Simulation summary

r2SCAN predicts that cubic Co₂FeGa (space group Fm3̄m, no. 225) has a magnetic moment per atom of 1.29 μB per atom. In experiments on it, the saturation moment per atom is 1.29 μB (at 4.2 or 5 K).

r2SCAN predicts that antiperovskite lithium oxychloride has a magnetic moment per atom of 0.00 μB per atom.

r2SCAN+rVV10 predicts that orthorhombic GeRhTe (space group Pbca, no. 61) has a magnetic moment per atom of 0.00 μB per atom.

PBE predicts that cubic AlZn₂Zr (space group Fm3̄m, no. 225) has a magnetic moment per atom of 0.00 μB per atom.

r2SCAN predicts that tetragonal O₁₀P₂TaV (space group P4/n, no. 85) has a magnetic moment per atom of 0.00 μB per atom.

PBE gives KZnSb (space group P63/mmc) a magnetic moment per atom of 0.00 μB per atom.

r2SCAN predicts that tetragonal Ba₃Na₂O₅Sc₂Se₂ (space group I4/mmm, no. 139) has a magnetic moment per atom of 0.00 μB per atom.

r2SCAN gives rhombohedral Pd₂Y₃ (space group R3̄, no. 148) a magnetic moment per atom of 0.00 μB per atom.